First-principles data

| compound | system | method | remark | result |
|---|---|---|---|---|
| gaseous ClF5 | name: chlorine pentafluoride | binary-encounter-Bethe (BEB) theory on G0W0 levels//ωB97X-D3(BJ) | this method missed its lab check | peak total electron-impact ionization cross section 8.86 Å² |
| gaseous BMe3(NMe3) | name: trimethyl(trimethylamine)boron | binary-encounter-Bethe (BEB) theory on Hartree-Fock orbitals with an ωB97M-V threshold | this method missed its lab check | peak total electron-impact ionization cross section 21.8 Å² |
| gaseous BMe2(OAc) | name: (acetato)dimethylborane | binary-encounter-Bethe (BEB) theory on G0W0 levels//ωB97X-D3(BJ) | this method missed its lab check | peak total electron-impact ionization cross section 15.8 Å² |
| gaseous iPrNH2 | name: isopropylamine | binary-encounter-Bethe (BEB) theory on G0W0 levels//ωB97X-D3(BJ) | this method missed its lab check | peak total electron-impact ionization cross section 11.7 Å² |
| gaseous LaH(iPr)2 | name: hydridodiisopropyllanthanum | binary-encounter-Bethe (BEB) theory on Hartree-Fock orbitals with an ωB97M-V threshold | not checked against measurements | peak total electron-impact ionization cross section 23.3 Å²; electron energy at the peak of the ionization cross section 68 eV |
| gaseous Sn(OMe)2 | name: dimethoxotin | binary-encounter-Bethe (BEB) theory on Hartree-Fock orbitals with an ωB97M-V threshold | this method missed its lab check | peak total electron-impact ionization cross section 12.4 Å² |
| gaseous InBr3(NHMe2) | name: tribromo(dimethylamine)indium | binary-encounter-Bethe (BEB) theory on Hartree-Fock orbitals with an ωB97M-V threshold | this method missed its lab check | peak total electron-impact ionization cross section 23.0 Å² |
| gaseous Si(CF3)F | name: fluoro(trifluoromethyl)silicon | binary-encounter-Bethe (BEB) theory on G0W0 levels//ωB97X-D3(BJ) | this method missed its lab check | peak total electron-impact ionization cross section 8.98 Å² |